First-principles data

compound & case & method & remark & thermodynamic charge transition level ε(+2/0) referenced to the GaAs valence band maximum [eV] \\
\hline
O vacancy near the Al$_2$O$_3$/Ga-terminated GaAs(001) interface & 0.1 Å into the amorphous Al2O3 from interface 1, the upper cation-terminated (001) face of GaAs against Al2O3 & HISS & one site in one model; includes a wider rearrangement of the stack; a lower structure may be missing; the same calculation in HSE06 missed its lab check & 1.48 \\